DFT results

A missing silicon atom next to interstitial hydrogen (v_Si–H_i) in 4H-carborundum (4H polytype, charge -1, spin 1, on the hexagonal site of Si, about C3v symmetry) was studied in PBEsol on HSE06 geometries, where its net unpaired spin on all carbon atoms combined equals 1.81 electrons, its net unpaired spin on all hydrogen atoms combined equals 0.04 electrons and its net unpaired spin on all silicon atoms combined equals 0.15 electrons. SiO_ads → O_ads + Si_ads on Si-precovered Ru(0001), with 15.7 × 10^14 Si atoms/cm² already on the surface (1.02 nm² cell) was studied in harmonic transition-state theory on RPBE//rev-vdW-DF2 (remark: the layer is metastable; a lower path, on which other bonds change too, may exist; no saddle was found on the path), where its log10 k_fwd (s⁻¹) at 200 °C equals 4.8, its log10 k_fwd (s⁻¹) at 300 °C equals 6.4, its log10 k_fwd (s⁻¹) at 400 °C equals 7.6, its log10 of the reverse rate constant in s⁻¹ at 300 °C, per site at unit coverages equals 8.6 and its reactive sticking coefficient at 300 °C (log10) equals 0.0. the gas-phase reaction La(OiPr)3 + NH3 → La(NH2)(OiPr)2 + iPrOH was studied in CCSD(T)//PBE0-D3(BJ) (remark: not checked against measurements), where its ΔH_298K for the reaction equals 89.5 kJ/mol. The reaction Si2H6(g) + H* → SiH3* + SiH4(g) (exchange with a surface group; the two bonds swap partners) at a surface Ge atom on hydrogen-passivated germanium (001) surface with 2×1 periodicity (2.56 nm² cell) was studied in transition-state theory on ωB97M-V//r2SCAN+rVV10 (remark: not checked against measurements), where its decadic logarithm of the rate per available site in 1/s, from the gas phase over the barrier, at 1 Torr and 300 °C equals -15.8, its decadic logarithm of the rate per available site in 1/s, from the gas phase over the barrier, at 1 Torr and 400 °C equals -13.0, its decadic logarithm of the rate per available site in 1/s, from the gas phase over the barrier, at 1 Torr and 500 °C equals -10.9, its log10 of the rate coefficient in s⁻¹ for crossing the barrier out of the adsorbed state at 300 °C equals -9.2, its log10 of the rate coefficient in s⁻¹ for crossing the barrier out of the adsorbed state at 400 °C equals -5.9 and its log10 of the rate coefficient in s⁻¹ for crossing the barrier out of the adsorbed state at 500 °C equals -3.4.